DFT results

Ga5InMg6 in C2/m, No. 12, point defect Vac_Ga^{×} (site 3 of 3), pure-element reservoirs, 24-atom supercell by HSE06 (remark: doubtful: it includes the strain energy of another functional's geometry) → formation enthalpy 0.80 eV
Ge2OF4 in Cc, No. 9 by HSE06 → calculated width of the largest electronic gap close to E_F 5.133 eV, calculated highest occupied to lowest unoccupied eigenvalue gap 5.133 eV
Ru2PtCuAl2 in Cmmm, (010) surface, 12.6 Å film by PBEsol → density of states N(E) averaged over approximately E_F ± 0.2 eV 0.908 states/eV per atom
Al4Sb3P in Imma by SevenNet-0 (machine-learned potential) → mean atomic volume 28.6 A^3/atom
Sn2Se3 in Pnma, (001) surface, 14.3 Å film by r2SCAN → electron affinity 4.69 eV
MgLaAu2Zn2 in P-3m1, (11-20) surface, 4.5 Å film by PBEsol → specific surface energy 1.09 J/m²
K4RbF5, (110)-oriented film, approximately 11 Å thick, {321} in cubic notation, with cesium replacing the outermost potassium by PBEsol → ionization potential (IP) 5.19 eV
Al3In2Sb5 in I-4m2, No. 119, (100) facet, film thickness 8.9 Å by PBEsol → specific surface energy 0.54 J/m²